Simulation summary

Calculations on Zr3Hg2N2 [R-3m] with r2SCAN meta-GGA yield a net magnetic moment of 0.0 μB per atom.

Calculations on Hf13C8N3S3 [P3m1] with r2SCAN meta-GGA yield a net magnetic moment of 0.0 μB per atom.

Calculations on Rh2WO6 [P-31m] with DFT (PBEsol) yield a net magnetic moment of 0.0 μB per atom.

Calculations on SrGa2Si2O8 [P21/c] with r2SCAN meta-GGA yield a net magnetic moment of 0.0 μB per atom.

Calculations on ZnCr(BO3)2 [R-3] with r2SCAN+rVV10 yield a net magnetic moment of 0.2 μB per atom.

With r2SCAN meta-GGA, we obtain for Li4AlO2 [R-3m] a net magnetic moment of 0.0 μB per atom.

Calculations on Hf2Ta2PdSe [P4/nmm] with rev-vdW-DF2 yield a net magnetic moment of 0.0 μB per atom.

Calculations on Na4AlSe3 [C2/m] with r2SCAN+rVV10 yield a net magnetic moment of 0.0 μB per atom.

Calculations on Hf2Nb2C3As [P6_3/mmc] with DFT (PBEsol) yield a net magnetic moment of 0.0 μB per atom.

With r2SCAN meta-GGA, we obtain for Cu2MgO4 [I4_1/a] a net magnetic moment of 0.0 μB per atom.

Calculations on NaLuF4 (sodium lutetium fluoride) [P3] with r2SCAN meta-GGA yield a net magnetic moment of 0.0 μB per atom.

With r2SCAN+U+rVV10, we obtain for TiO(NO3)2 (titanyl nitrate) [Fdd2] a net magnetic moment of 0.0 μB per atom.

Calculations on Fe2Sb [P-3m1] with r2SCAN meta-GGA (remark: the magnetic order is undecided) yield a net magnetic moment of 1.8 μB per atom.

With r2SCAN meta-GGA, we obtain for FeNi2Rh3 [Cmmm] (remark: the magnetic order is undecided) a net magnetic moment of 1.2 μB per atom.

Calculations on Y2ScS4 [I4/mmm] with r2SCAN meta-GGA yield a net magnetic moment of 0.0 μB per atom.

With HSE06 hybrid DFT, we obtain for Bi3Zn2Ta3O14 [R-3m] a net magnetic moment of 0.0 μB per atom.

With r2SCAN meta-GGA, we obtain for Ba11PbBi8W4O36 [P1] a net magnetic moment of 0.0 μB per atom.

With DFT (PBEsol), we obtain for La7PmBi7IO32 [P1] (remark: 4f moments left out) a net magnetic moment of 0.0 μB per atom.

With r2SCAN meta-GGA, we obtain for K2NaIrH6 [Fm-3m] a net magnetic moment of 0.0 μB per atom.

With r2SCAN meta-GGA, we obtain for CsBa7Zr8O24 [Pm-3m] a net magnetic moment of 0.0 μB per atom.

With r2SCAN meta-GGA, we obtain for Y4Pd7Pt8 [P4/m] a net magnetic moment of 0.0 μB per atom.

With r2SCAN+rVV10, we obtain for CuNbMo2Se6 [Cmc2_1] a net magnetic moment of 0.0 μB per atom.

With r2SCAN meta-GGA, we obtain for ErPt5Al2 [I4/mmm] (remark: 4f moments left out) a net magnetic moment of 0.0 μB per atom.

With r2SCAN+rVV10, we obtain for CsRbWMo2Tc3Sb3Se3 [P21/m] (remark: the magnetic order is undecided) a net magnetic moment of 0.0 μB per atom.

With r2SCAN+U, we obtain for Ca3CuFe12Ti16O48 [Cm] (remark: the magnetic order is undecided) a net magnetic moment of 0.5 μB per atom.

Calculations on PrNi2Sb2 [P4/nmm] with r2SCAN meta-GGA (remark: 4f moments left out) yield a net magnetic moment of 0.0 μB per atom.

Calculations on V3Ni10Ga [C2/m] with r2SCAN meta-GGA (remark: the magnetic order is undecided) yield a net magnetic moment of 0.0 μB per atom.

With r2SCAN+rVV10, we obtain for Ba2CuSi3 [P6/mmm] a net magnetic moment of 0.0 μB per atom.

With r2SCAN meta-GGA, we obtain for BaMg2Sb2 [P-3m1] a net magnetic moment of 0.0 μB per atom.

With r2SCAN+rVV10, we obtain for HgAlSiAs3 [C222] a net magnetic moment of 0.0 μB per atom.

With r2SCAN meta-GGA, we obtain for Mn2Fe3Ge3 [Cmcm] (remark: the magnetic order is undecided) a net magnetic moment of 1.7 μB per atom.

With r2SCAN meta-GGA, we obtain for KLa3Te4 [R-3m] a net magnetic moment of 0.0 μB per atom.